{"formula": "Ni6Au2Sn9Pb3", "sg": "Pm, #6", "xc": "DFT-HSE06", "remark": "doubtful: it includes the strain energy of another functional's geometry", "energy of mixing from Ni3AuSn6 and Ni3AuPb6 in the R-3m structure [meV/atom]": 14.56}